Calculated properties

Calculations on O bound to the V vacancy in vanadium aluminum carbide V2AlC (P6_3/mmc) (3 Al and 1 V around the oxygen atom) with r2SCAN+rVV10 on rescaled r2SCAN geometries (remark: not checked against measurements) yield a binding energy of interstitial oxygen to the vacancy excluding ZPE (positive for attraction) of 0.38 eV and an E_b(O–vacancy) for interstitial O (positive = bound, incl. r²SCAN ZPE) of 0.38 eV.